Calculated properties

At the DFT (PBEsol) level, Pb2GeSi7 (space group R3m) (remark: doubtful; metallic, and in good metals electrons carry most of the heat; the lattice part leaves out scattering by electrons, so may be too high) shows a κ_L along the c axis at 300 K of 6.266 W/m·K. At the r²SCAN+SOC level, the Au-Ag-In-Sn compound Au2Ag2In3Sn5 (space group Fmm2) shows an average DOS within approximately ±0.4 eV of the Fermi level of 0.357 states/eV per atom and an energy relative to the composition-weighted average of AuAgIn4 and AuAgSn4 in their P4/mmm forms of -9.349 meV per atom. At the DFT (PBEsol) level, the Ta-Pt compound TaPt (space group Cmcm) (-1.5% equibiaxial strain in (010)) (remark: without LO-TO splitting) shows a highest phonon wavenumber at q = 0 (without LO–TO splitting) of 207 cm-1. According to SevenNet-0 (machine-learned potential), Ti3Ir2CuGa2Al (space group Amm2) has a lowest optical-branch frequency at the BZ center (negative for an imaginary mode) of 58.01 cm-1. At the optB88-vdW level, the Ta-Ir-Cu compound TaIrCu (space group Cmcm) (remark: doubtful: it includes the strain energy of another functional's geometry) shows a formation enthalpy of -0.4 eV/atom. At the hybrid DFT (HSE06) level, yttrium ruthenium silver carbide (Y2RuAgC) (space group P4/mmm) shows a volume per atom of 19 A^3/atom. At the WC level, LiNbO3-type ZnGeO3 (space group R3c) (remark: doubtful: it includes the strain energy of another functional's geometry) shows a formation enthalpy of -1.6 eV/atom. According to MACE-MPA-0 (machine-learned potential), Mo2ZrN (space group Cmmm) (remark: without LO-TO splitting) has a highest phonon wavenumber at q = 0 (without LO–TO splitting) of 366 cm-1. At the PET-OMAD-S (machine-learned potential) level, the Mg-Ta-Ir-Zn compound MgTaIrZn (space group F-43m) shows a bulk modulus K of 173 GPa. At the DFT (PBEsol) level, W2Ru3Al3 (space group P-6m2) (on the lattice of W2Ru3Ir3) shows an average DOS within approximately ±0.2 eV of the Fermi level of 0.659 states/eV per atom. At the DFT (PBEsol) level, Sc4CS2 (space group Cmmm) shows a volume per atom of 18 A^3/atom. At the DFT (PBEsol) level, Fe2Ni3Au (space group P4/mmm) (on the lattice of Fe2Ni3Cu) (remark: without LO-TO splitting) shows a highest phonon wavenumber at q = 0 (without LO–TO splitting) of 344 cm-1. According to DFT (LDA), CsGaAsH (space group P3m1) has a computed band gap E_g of 0.9 eV. According to hybrid DFT (HSE06), B4Al2N3P3 (space group C222) has a computed E_g^dir of 0.209 eV. According to rSCAN, SrAu2AgZn2 (space group P-3m1) (remark: doubtful: it includes the strain energy of another functional's geometry) has a formation enthalpy of -0.4 eV/atom. At the PET-OMat-S (machine-learned potential) level, scandium iron selenide (Sc5FeSe6) (space group P-31m) (remark: not the ground state) shows an elastic modulus C44 of 54.76 GPa, a ν_VRH of 0.288, a longitudinal wave velocity of the polycrystalline aggregate of 4.892 km/s, a polycrystalline shear wave velocity of 2.667 km/s and a θ_D from elastic constants of 323.7 K.